DFT results

Within ωB97M-V/SMD//B3LYP-D4 with no outer waters, aqueous [Hf(C4H4O5)(H2O)5]²⁺ (dodecahedral, singlet, ligand bound by 1 alcohol O and 2 carboxyl O, protonated at carboxyl O; ligand, in any protonation state: L-malate) is found to have an energy of the highest occupied molecular orbital of -10.038 eV, a lowest virtual orbital energy ε_L (possibly a diffuse state) of 0.374 eV, a continuum solvation energy of -1008.6 kJ mol⁻¹ and a molecular dipole moment referenced to the center of mass of 24.27 D.

[As(H₂SiO₄)(OH)₂]⁻(aq) (trigonal pyramidal, singlet, ligand bound by 1 O, protonated at O ×2; ligand, in any protonation state: silicate) was studied in ωB97M-V/SMD//B3LYP-D4 with no outer waters, where its energy of the highest occupied molecular orbital equals -9.576 eV, its lowest virtual orbital energy ε_L (possibly a diffuse state) equals 0.851 eV, its continuum solvation energy equals -318.0 kJ mol⁻¹ and its molecular dipole moment referenced to the center of mass equals 9.81 D.

Within ωB97M-V/SMD//B3LYP-D4 with no outer waters, the uncharged aqueous species [Ca(NO₃)(OH)(H₂O)₅] (distorted pentagonal bipyramidal, singlet, ligand bound by 1 O; ligand, in any protonation state: nitrate) is found to have an energy of the highest occupied molecular orbital of -9.973 eV, a lowest virtual orbital energy ε_L (possibly a diffuse state) of 0.503 eV, a continuum solvation energy of -160.5 kJ mol⁻¹ and an electric dipole moment of 9.28 D.

aqueous [Hf(C2H4NO2)2(OH)4]²⁻ (pentagonal bipyramidal, singlet, ligand bound by 2 amine N and 1 carboxyl O; ligand, in any protonation state: glycinate) was studied in ωB97M-V/SMD//B3LYP-D4 with no outer waters, where its energy of the highest occupied molecular orbital equals -9.588 eV, its lowest virtual orbital energy ε_L (possibly a diffuse state) equals 0.890 eV, its continuum solvation energy equals -842.7 kJ mol⁻¹ and its molecular dipole moment referenced to the center of mass equals 15.62 D.

the uncharged aqueous species [Bi(C₂O₄)(OH)(H₂O)₃] (pentagonal pyramidal, singlet, ligand bound by 2 carboxyl O; ligand, in any protonation state: oxalate) was studied in ωB97M-V/SMD//B3LYP-D4 with no outer waters, where its energy of the highest occupied molecular orbital equals -9.934 eV, its lowest virtual orbital energy ε_L (possibly a diffuse state) equals 0.710 eV, its continuum solvation energy equals -299.6 kJ mol⁻¹ and its electric dipole moment equals 27.57 D.

Within ωB97M-V/SMD//B3LYP-D4 with no outer waters, the uncharged aqueous species [Sn(C₂H₃O₂)(OH)(H₂O)] (distorted trigonal pyramidal, singlet, ligand bound by 1 carboxyl O; ligand, in any protonation state: acetate) is found to have an energy of the highest occupied molecular orbital of -9.591 eV, a lowest virtual orbital energy ε_L (possibly a diffuse state) of 0.754 eV, a continuum solvation energy of -72.8 kJ mol⁻¹ and an electric dipole moment of 5.24 D.

Within ωB97M-V/SMD//B3LYP-D4 with no outer waters, aqueous [La(C2H3O2)(OH)(H2O)7]⁺ (capped square antiprismatic, singlet, ligand bound by 1 carboxyl O; ligand, in any protonation state: acetate) is found to have an energy of the highest occupied molecular orbital of -10.239 eV, a lowest virtual orbital energy ε_L (possibly a diffuse state) of 0.396 eV, a continuum solvation energy of -384.1 kJ mol⁻¹ and a molecular dipole moment referenced to the center of mass of 5.85 D.

[Ce(NCS)(H₂O)₇]²⁺(aq) (dodecahedral, doublet, ligand bound by 1 N; ligand, in any protonation state: thiocyanate) was studied in ωB97M-V/SMD//B3LYP-D4 with no outer waters, where its energy of the highest occupied molecular orbital equals -8.712 eV, its lowest virtual orbital energy ε_L (possibly a diffuse state) equals 0.198 eV, its continuum solvation energy equals -1014.6 kJ mol⁻¹ and its molecular dipole moment referenced to the center of mass equals 23.07 D.